Nb2Se5 (space group C2/m) | DFT (PBEsol) | ΔE_f: -0.4 eV per atom
La2GeBr2 (space group R-3m) | rev-vdW-DF2 | volume per atom: 33 A^3/atom
GdCo2Si2 (space group I4/mmm), -2.4% uniaxial deformation along [001] | DFT (PBE) | average strain perpendicular to the loading direction: 0.739 %
cubic LaAlO3 (space group Pm-3m) | HSE06@PBE | computed E_gap: 5.1 eV [experiment: LaAlO3 (perovskite, R-3c): band gap 5.6 eV]